Computed values

TaNi [P4/nmm], +1.5% biaxial strain in the (001) plane by PET-MAD-S 1.6 (machine-learned potential) -> average volume per atom 15 Å³ per atom